formula, symmetry, case, method, average volume per atom [Å3/atom]
Ti2Cr2CN3, "Cmmm, #65", "SL with (m, n) = (1, 1)", MACE-MPA-0 (machine-learned potential), 8.7
BaSrAl8, "P4/nmm, #129", "SL with (m, n) = (2, 2)", PBEsol, 22.4